Calculated properties

transition-state theory on optB88-vdW//r2SCAN+rVV10 run on clean Ru(0001) surface, reaction [C4H10O3P]H* + Ru(EtCp)(dmpd) → [C4H10O3P]Ru(EtCp)* + Hdmpd (Ru(EtCp)(dmpd) = (2,4-dimethylpentadienyl)(ethylcyclopentadienyl)ruthenium) at a full inhibitor layer of butylphosphonic acid (bound by BuPO3H2 → PC4H10O3* + ½ H2; 5.7 per nm²), 1.57 nm² surface unit cell, gas-phase pressure of 10 Pa (remark: not checked against measurements; from a constrained structure, not a true saddle; the reference layer relaxed to a lower form; with estimated vibrations) finished: Arrhenius activation energy of the reaction from the adsorbed state at 250 °C = 6.97 eV, log10(k/s⁻¹) from the adsorbed state at 250 °C = -53.1, log10 of the reactive uptake coefficient at 250 °C = -65.5
r2SCAN ΔSCF on r2SCAN+rVV10 geometries run on bare Si(100), with buckled dimers (p(2×2)), C atom (in C4F6, which has no bond to the surface; bonded to F and 2 C; one of 2 alike) of reacted octafluorocyclobutane (split into C4F6 (with no bond to the surface) and 2 × F (on Si)), coverage 0.85 per nm² (remark: not checked against measurements; other products may be lower) finished: initial-state part of the C 1s shift (relative to C bonded to 2 F and 2 C in gaseous C4F8) = -1.90 eV
LDA on r2SCAN+rVV10 geometries run on a free-standing (100) film of 6 cation layers cut from brookite (Pbca) TiO2, indexed on a 9.2 × 5.4 × 5.1 Å cell, with 1 HCl taken up on each face per 28 Å² cell (remark: not checked against measurements; these methods wrongly put other TiO2 phases below rutile) finished: energy relative to bulk rutile (P42/mnm) and isolated HCl at 0 K = 61.3 meV per cation, bulk energy difference ΔE (parent crystal minus P42/mnm rutile) = -31.7 meV per cation
ωB97M-V//ωB97X-D3(BJ) run on the gas-phase protolysis Rh(C2H4)2(acac) + HCl → Rh(C2H4)2Cl + Hacac, Hacac: acetylacetone (enol), acac: acetylacetonate finished: Eckart transmission coefficient for the highest-energy transition state at 100 °C = 1, Eckart transmission coefficient for the highest-energy transition state at 200 °C = 1, Eckart transmission coefficient for the highest-energy transition state at 300 °C = 1, Eckart transmission coefficient for the highest-energy transition state at 400 °C = 1
r2SCAN on HSE06 geometries run on zircon-type HfSiO4, silicon–oxygen divacancy (V(Si)–V(O)), charge -3, spin 1/2, about Cs symmetry, nucleus: Hf with 7 O at 2.12 to 2.27 Å, with the most spin finished: local spin population from Voronoi analysis = 0.452 electrons
scalar-relativistic MP2 run on an isolated pair of neutral Ar and Zr atoms, lowest electronic state found, classical scattering by the repulsive part of the potential, by centre-of-mass energy (remark: not checked against measurements) finished: transport cross section at 100 eV = 4.26 Å², transport cross section at 300 eV = 2.51 Å², transport cross section at 1000 eV = 1.24 Å², transport cross section at 3000 eV = 0.592 Å²
CCSD(T)//ωB97X-D3(BJ) run on the gas-phase dissociative electron attachment e⁻ + CrO2Br2 → CrO2Br⁻ + Br (remark: not checked against measurements; some of this molecule's thresholds have a large triples correction) finished: E_th (thermochemical, 0 K) = -0.65 eV
BEEF-vdW on rev-vdW-DF2 geometries run on bare Cu(100) surface, ordered monolayer of the amine C8H19N (R-NH2 → RNH2*, R = octyl), 5.26 molecules per square nanometre, with 2 in the computational cell (remark: this kind of calculation missed its lab check; such changes were mostly too negative) finished: ΔΦ = -2.80 eV